{"compound": "trigonal ordered Si₀.₂₅Ge₀.₇₅O₂", "space_group": "P3m1, trigonal", "method": "DFT-LDA", "remark": "doubtful: the cell and its end members may not have kept one structure", "excess enthalpy over a mechanical mixture of P63/mmc SiO₂ and P63/mmc GeO₂ [meV per atom]": 13.01}
{"compound": "hexagonal ordered Si₀.₅Ge₀.₅O₂", "space_group": "P6₃mc, hexagonal", "method": "DFT-LDA", "remark": "doubtful: the cell and its end members may not have kept one structure", "excess enthalpy over a mechanical mixture of P63/mmc SiO₂ and P63/mmc GeO₂ [meV per atom]": 9.439}
{"compound": "trigonal ordered Si₀.₇₅Ge₀.₂₅O₂", "space_group": "P3m1, trigonal", "method": "DFT-LDA", "remark": "doubtful: it includes the strain energy of another functional's geometry", "excess enthalpy over a mechanical mixture of P63/mmc SiO₂ and P63/mmc GeO₂ [meV per atom]": 10.21}